Computed values

Compound; Space group; System; expt.; Theory; Remark; Result
Ti2Fe3Sb2; R3m; As substituting for Sb (13-fold site), 1 in 8; -; r2SCAN+rVV10; -; substitutional energy -0.42 eV
HfNb2Mo; F-43m; Sc substituting for Hf, 1 in 8; -; r2SCAN; -; substitutional energy 0.53 eV
La3IrNi2Sn3 (10-10) surface; P-62m; 19.2 Å slab; -; r2SCAN; -; electron work function 2.63 eV
Ti2ZrNi4Si4; Immm; -; -; vdW-DF2; -; computed band gap 0.00 eV
La2NiGaSi2 (0 1 0) surface; Imm2; 6.3 Å slab; -; HSE06; -; electron work function 3.31 eV
MnCo3Ga4; P4/mmm; -; -; r2SCAN; "doubtful; without LO-TO splitting"; maximum zone-center phonon frequency (no LO-TO splitting) 249 cm⁻¹
Mn3Ga4 (10-11) surface; R-3m; 3.5 Å slab; -; r2SCAN; -; electron work function 4.10 eV
BaSrSbCl; R3m; -; -; HISS; -; "hole effective mass (harmonic mean over directions) 0.642 mₑ; isotropic shear modulus μ (Hill approximation) 6.40 GPa; E_Hill 17.53 GPa; Poisson's ratio ν_H in the Hill approximation 0.369; v_L (polycrystal) 2.709 km/s; transverse acoustic velocity v_T in polycrystalline form 1.233 km/s"
Ti2PdSi2; P4/mbm; -; -; LDA; -; D(E) averaged from about 0.4 eV below to about 0.4 eV above E_F 0.606 states/eV per atom
Y3PdAl3Si2; P-62m; (10-10) surface, 17.8 Å film; -; mBEEF; -; D(E) averaged from about 0.2 eV below to about 0.2 eV above E_F 0.342 states/eV per atom
Y8S7; I4/mmm; zirconium at the yttrium position (6-fold site), sublattice concentration 1/16; -; r2SCAN; -; "cell parameter a 7.751 angstrom; c 10.96 angstrom; mean dopant–neighbour distance over the 6 closest atoms 2.709 angstrom; lattice volume change on a per-atom basis -1.252 %"
V3W3Mo2 (0 1 0) surface; Immm; 8.7 Å slab; -; r2SCAN; -; computed band gap 0.00 eV
HfCo6Si6 (10-11) surface; P6/mmm; 3.7 Å slab; -; HSE06; doubtful: it includes the strain energy of another functional's geometry; specific surface energy 2.28 J/m2
Cu2I3; Cc; (010) surface, 12.3 Å film; -; HSE06; -; electron work function 6.36 eV
Rb2HOCl (0 1 0) surface; P21/m; 6.6 Å slab; -; HSE06; -; "film thickness measured between the outermost atomic centers 5.620 angstrom; shortest nearest-neighbor distance 0.961 angstrom"
Au2Cu8Si; -; (100) film, about 13 Å thick (on the ordered crystal's own axes), with Ag for the outermost Au; -; WC; doubtful; D(E) averaged from about 0.2 eV below to about 0.2 eV above E_F 0.278 states/eV per atom
Zr2Nb9; C2/m; -; -; r2SCAN-L; -; D(E) averaged from about 0.4 eV below to about 0.4 eV above E_F 1.358 states/eV per atom
Y6TaNbO14; C2/m; neutral yttrium vacancy (site 3 of 3), supercell size: 44 atoms; -; DD-PBE0; doubtful; computed widest band gap in the vicinity of the Fermi level 2.705 eV
molybdenum diphosphide; Cmc21; silver at the molybdenum position, sublattice concentration 1/12; -; PBEsol; -; substitutional energy 4.04 eV
titanium monosilicide; Cmmm; -; TiSi (Pnma): band gap = 0 eV (metallic, no gap); HSE06; -; computed band gap 0.00 eV
SrIr2As2; I4/mmm; silicon at the arsenic position, sublattice concentration 1/10; -; PET-MAD-S 1.6 (machine-learned potential); -; substitutional energy -0.61 eV
Mg5Pd4Ni (1 1 0) surface; P4/mmm; 8.5 Å slab; -; HISS; -; computed band gap 0.00 eV
GaAl3P2As2 (11-20) surface; P3m1; 5.9 Å slab; -; HSE06; -; computed lowest direct band-gap energy E_dir 1.784 eV
Ba2Ag4Sn3Bi; P-4m2; neutral silver-on-tin antisite defect (5-fold site), 30-atom cell, μ_i = μ_i(pure element); -; SG4; doubtful: it includes the strain energy of another functional's geometry; E_f 1.25 eV
Ti2Ni; Fd-3m; arsenic at the nickel position, sublattice concentration 1/8; -; HSE06; -; D(E) averaged from about 0.4 eV below to about 0.4 eV above E_F 0.557 states/eV per atom
InGaWO6; P-421m; (100) surface, 4.7 Å film; -; HSE06; -; computed lowest direct band-gap energy E_dir 3.809 eV
Cd3ZnSe2Te2; Amm2; neutral zinc-on-tellurium antisite defect, supercell size: 32 atoms; -; HISS; -; "computed widest band gap in the vicinity of the Fermi level 1.363 eV; computed HOMO-LUMO gap 1.363 eV"
MgLa2Cu3Zn4; P-4m2; neutral copper vacancy (5-fold site), supercell size: 30 atoms; -; r2SCAN+SOC; doubtful: the cells may differ in a second way, such as a distortion that only some of them made, so their differences needn't come from the stated change; D(E) averaged from about 0.4 eV below to about 0.4 eV above E_F 0.645 states/eV per atom
FeNiSe4; C2/m; two-dimensional crystal, 1 monolayer; -; r2SCAN+rVV10; -; ΔE_f -0.19 eV atom⁻¹
Al2PSb; I-42d; (110) surface, 6.2 Å film; -; BEEF-vdW; -; electron affinity χ 5.15 eV
MnFe9Pt2; P4/mmm; Co substituting for Fe (site 3 of 4), 1 in 36; -; PBEsol; doubtful; "cell parameter a 3.581 angstrom; c 10.82 angstrom; mean dopant–neighbour distance over the 12 closest atoms 2.474 angstrom; lattice volume change on a per-atom basis 0.211 %"
Ag2Cu2Al3; R3m; -; -; TM; -; D(E) averaged from about 0.4 eV below to about 0.4 eV above E_F 0.282 states/eV per atom